Computed values

In4AlP3SbAs in Pm by PBE+D3 (remark: doubtful: it includes the strain energy of another functional's geometry) => energy of mixing from In4AlP3As2 and In4AlP3Sb2 in the R3m structure 3.347 meV/atom